{"formula": "GdCu2In", "case": "(110) film, about 9 Å thick, with Lu for the outermost Gd", "xc": "r2SCAN", "remark": "doubtful: this method may have relaxed the cell to another structure than the given one", "DOS within ~0.2 eV of E_F [states/eV per atom]": 0.472, "spin polarization around the Fermi energy [%]": -15.05}
{"formula": "Pt-Cu compound Pt4Cu3", "sg": "I4/mmm, tetragonal", "case": "(100) surface, 4.1 Å film", "xc": "r2SCAN", "DOS within ~0.2 eV of E_F [states/eV per atom]": 1.119}
{"formula": "Ni-Cu-Al compound Ni2CuAl4", "sg": "R-3m, rhombohedral", "case": "(11-20) surface, 6.1 Å film", "xc": "rMS-RPBEl", "DOS within ~0.2 eV of E_F [states/eV per atom]": 0.426}
{"formula": "Hf-Zr-Au-Ag compound HfZrAuAg", "sg": "P4mm, tetragonal", "case": "(110) surface, 7.3 Å film", "xc": "HSE06", "DOS within ~0.2 eV of E_F [states/eV per atom]": 0.592}
{"formula": "W-Pd-Ag compound WPd2Ag", "sg": "P4/mmm, tetragonal", "case": "(110) surface, 7.9 Å film", "xc": "HSE12s", "DOS within ~0.2 eV of E_F [states/eV per atom]": 0.433}
{"formula": "calcium lanthanum silver germanide Ca2LaAg2Ge2", "case": "(11-20) film, about 11 Å thick (on the ordered crystal's own axes), with Li for the outermost Ag", "xc": "HSEsol", "DOS within ~0.2 eV of E_F [states/eV per atom]": 0.350}
{"formula": "SrZn2GeSi", "sg": "I4mm, tetragonal", "case": "(100) surface, 8.7 Å film", "xc": "r2SCAN+SOC", "remark": "doubtful", "DOS within ~0.2 eV of E_F [states/eV per atom]": 0.303}
{"formula": "Mg-Zr-Ir compound MgZr2Ir3", "sg": "P4/mmm, tetragonal", "xc": "LDA", "DOS within ~0.2 eV of E_F [states/eV per atom]": 0.513}